Computed values

LDA on r2SCAN+rVV10 geometries run on freestanding (001)-oriented ZrO₂ thin film 6 cation layers thick, cut from the ferroelectric orthorhombic Pca2_1 phase, polar axis [001], 1×2 slab with 2 OH⁻ added to the positively poled face and 2 H⁺ to the negatively poled face, 2 Zr replaced by Dy and 1 O removed per 53 Å² cell, Dy in the outermost cation layer of the negatively poled face (remark: not checked against measurements) finished: solution energy per Dy, taking up bixbyite Dy₂O₃ and giving off monoclinic ZrO₂ = -0.510 eV per Dy
PBEsol on r2SCAN+rVV10 geometries run on a free-standing (101) film of 6 cation layers cut from anatase (I41/amd) TiO2, 2×1 cell, bare, doped with 2 Dy for Ti and 1 O vacancy per 39 Å² cell, dopants in the outermost cation layer (remark: not checked against measurements) finished: solution energy (taking up bixbyite Dy2O3 and giving off rutile TiO2) = 0.744 eV per Dy, change in the vacuum level difference across the slab relative to the undoped slab (surface closer to the dopants minus surface farther away) = -1.19 eV
one-shot HSE06 on r2SCAN+rVV10 orbitals and geometries run on freestanding (100)-oriented Hf₀.₅Zr₀.₅O₂ thin film 6 cation layers thick, cut from the ferroelectric orthorhombic Pca2_1 phase, c-axis polar, Hf and Zr planes alternating, (1×2) cell, no adsorbates, 2 Dy substituted for Hf and 1 O vacancy in each 51 Å² cell, dopants in the first cation layer at the face of lower vacuum level before doping (remark: not checked against measurements; the doped film is only metastable) finished: solution energy per Dy, taking up bixbyite Dy₂O₃ and giving off monoclinic HfO₂ = 0.213 eV per Dy
r2SCAN on r2SCAN+rVV10 geometries run on vacuum-separated HfO₂ (1̄11) slab containing 6 cation layers and constructed from the monoclinic structure (space group P21/c), unpassivated, 44 Å² cell containing 2 Dy_Hf and 1 oxygen vacancy, dopants in the second cation layer from the surface (remark: not checked against measurements; includes a move of the O vacancy to the surface) finished: solution energy per Dy, taking up bixbyite Dy₂O₃ and giving off monoclinic HfO₂ = 0.317 eV per Dy, change in the vacuum level difference across the slab relative to the undoped slab (surface closer to the dopants minus surface farther away) = -0.40 eV